Simulation summary

Formula	Symmetry	Method	Result
La2Cu15Zn2	R-3m	r²SCAN	calculated band gap 0.00 eV
Sc2RuGa8	P4/mmm	r²SCAN	color coordinate L* 82; CIELAB a* (+ red, − green) -1; CIELAB b* 1; C* 1
Rh2Pt	No. 164	r²SCAN	R at λ = 450 nm 76 %; R at λ = 550 nm 81 %; R at λ = 633 nm 80 %; R at λ = 650 nm 81 %
Sb(SO4)F3	P212121	HSE06	calculated band gap 5.03 eV
IrHCl6	No. 12	r2SCAN+rVV10	Ir 5d partial density of states at the Fermi level per eV per Ir atom 1.49; H 1s partial density of states at the Fermi level per eV per H atom 0.004; Cl 3p partial density of states at the Fermi level per eV per Cl atom 0.38
LaCo2SbN	Cmcm	r²SCAN	elastic stiffness constant C44 60.0 GPa; elastic stiffness constant C55 78.9 GPa; elastic stiffness constant C66 62.4 GPa
Ti2TaB	No. 63	r²SCAN	worst-axis resistivity scaling figure of merit ρ0 × λ 27.3 ×10⁻¹⁶ Ω m²
NbV3C2P2	P3m1	r²SCAN	modulus of rigidity 156 GPa; Young's modulus E 384 GPa; lateral contraction ratio ν 0.23; theoretical density 5.89 g cm⁻³; bulk modulus 234 GPa; elastic anisotropy (universal index) 0.33
InF2	No. 12	r²SCAN	mean net atomic charge of In from Bader analysis 1.55 e; mean net atomic charge of F from Bader analysis -0.78 e
Ni2Cu8Au	C2/m	r²SCAN	color coordinate L* 84; CIELAB a* (+ red, − green) 0.00; CIELAB b* 5; C* 5
RhIrCuSi	No. 216	r²SCAN	modulus of rigidity 94.0 GPa; Young's modulus E 253 GPa; lateral contraction ratio ν 0.34; theoretical density 12.8 g cm⁻³; bulk modulus 269 GPa; elastic anisotropy (universal index) 0.05
Na4TlBr5	No. 71	HSE06	calculated lowest direct bandgap 3.82 eV; calculated Eg (with SOC) 3.44 eV; calculated min. direct gap (incl. SOC) 3.52 eV
La2TiZnAs2O2	P-4m2	r²SCAN	dNN(La–O) 2.38 Å; dNN(Ti–As) 2.57 Å; dNN(Zn–As) 2.57 Å
TaPd5Al2	No. 139	r²SCAN	elastic stiffness constant C11 263 GPa; elastic stiffness constant C12 157 GPa; elastic stiffness constant C13 172 GPa; elastic stiffness constant C33 249 GPa; elastic stiffness constant C44 110 GPa; elastic stiffness constant C66 94.7 GPa
FeGeOS	No. 29	r²SCAN	formation enthalpy -0.75 eV/atom
KGeNbO5	No. 15	r²SCAN	average electron effective mass 1.20 m_0